First-principles data

formula	space group	method	result
C12H14BrCuN2	P-1, #2	r2SCAN + SOC	valence spin splitting 0.00 meV; valence spin splitting coefficient α 0.00 eV Å; conduction spin splitting 0.00 meV; conduction spin splitting coefficient α 0.00 eV Å
CuEuO6Te	P-31c, #163	DFT-r2SCAN	electron density of states mass 12 m_e; effective density of conduction states at 300 K 1.1e+21 per cm³; distance to the next conduction band of its spin 0.00 eV; hole mass 4.8 m_e; hole density of states mass 4.9 m_e; effective density of valence states at 300 K 2.7e+20 per cm³